Simulation summary

| crystal | symmetry | case | functional | remark | result |
|---|---|---|---|---|---|
| orthorhombic Co4Ni5Pt | Amm2, #38 | - | r2SCAN | - | net magnetic moment 1.1 μB per atom |
| orthorhombic RhIn5 | Pmma, #51 | - | HSE06 | - | density of states within about 0.4 eV of the Fermi level 0.299 states/eV per atom |
| tetragonal Ba2HfS2Se2(100) surface | I4/mmm, #139 | film 9.8 angstroms in thickness | PBEsol | - | surface energy 0.5 J/m² |
| trigonal MgCd2STe2 | P3m1, #156 | Hg(Cd) (next to 3 S and 1 Te), on 1 of 8 sublattice sites | DD-RSH-CAM | - | theoretical widest gap near the Fermi level 1.474 eV; theoretical gap between filled and empty levels 1.474 eV |
| cubic NbCo4Cu | F-43m, #216 | - | HSE06 | - | density of states within about 0.4 eV of the Fermi level 0.551 states/eV per atom; spin polarisation near the Fermi level -40.77 %; largest spin moment on one atom 2.013 μB |
| trigonal GaAl3N2P2(11-20) surface | P3m1, #156 | film 3.5 angstroms in thickness | GAM | doubtful: it includes the strain energy of another functional's geometry | surface energy 0.3 J/m² |
| ilmenite-type zinc metastannate | R-3, #148 | - | HSE06 | - | formation energy -1.6 eV per atom |
| trigonal Mg3TiZn8 | P3m1, #156 | In(Mg) (next to 4 Mg and 12 Zn), on 1 of 9 sublattice sites | r2SCAN | - | density of states within about 0.4 eV of the Fermi level 0.470 states/eV per atom |
| Hf10VSnSb4 | C2 | P substituting for Sb, 1 in 8 | r2SCAN+rVV10 | doubtful: it includes the strain energy of another functional's geometry | substitution energy -0.7 eV |
| rhombohedral Pt2NiSi4(11-20) surface | R-3m, #166 | film 7.5 angstroms in thickness | HSE06 | doubtful: it includes the strain energy of another functional's geometry | surface energy 1.4 J/m² |
| orthorhombic InAlS2Se | Cmc2_1, #36 | two-dimensional crystal, 1-layer | r2SCAN+D3(BJ) | - | theoretical band gap 2.6 eV |
| monoclinic Hf4S5Te3 | Pm, #6 | neutral Hf(i), supercell size: 24 atoms, reference: pure elements | r2SCAN+D3(BJ) | - | formation energy -0.6 eV |